First-principles data

formula; case; theory; remark; adsorption energy (negative if bound) [eV]
Mo(CO)6 adsorbate on the (0001) surface of α-quartz SiO2 with a geminal silanol coverage of 9.7 per nm²; coverage 0.70 per nm², intact; HSE06-D3//r2SCAN+rVV10; the same calculation in r2SCAN+rVV10 missed its lab check; -0.55
butanal adsorbed on bare Cu2O(111); coverage 0.81 per nm², intact; r2SCAN+rVV10; -; -1.33
O2 adsorbed on Ru(0001) precovered with 1.3 dmbd per nm²; 1.59 nm² cell, dmbd: 2,3-dimethylbutadiene; optB88-vdW//rev-vdW-DF2; "the same calculation in rev-vdW-DF2 missed its lab check on clean surfaces; an adsorbed state may be short-lived"; -2.37
HfCp(NMe2)3 adsorbed on chlorinated monoclinic HfO2(-111), with 2.3 terminal Cl and 6.9 bridging Cl per nm²; coverage 0.76 per nm², intact; rev-vdW-DF2//r2SCAN+rVV10; not checked against measurements; -0.64
InMe3 adsorbed on Ge(100)-(2×1), with one H on each dimer atom; coverage 0.78 per nm², intact; r2SCAN+rVV10; "not checked against measurements; at best metastable, as a reacted form is lower in r2SCAN+rVV10"; -0.56
H2 adsorbed on Cu(111); -; rev-vdW-DF2; this method missed its lab check; -0.04
BCl3 adsorbed on a free monolayer of MoS2, with one top S in 16 missing; coverage 0.72 per nm², intact; r2SCAN+rVV10 in VASP; not checked against measurements; -0.41
CO adsorbed on bare θ-TaN(0001), ending in Ta; coverage 1.12 per nm², intact; RPBE; "the same calculation in r2SCAN+rVV10 missed its lab check; the surface is metastable, as it has a lower form"; -2.23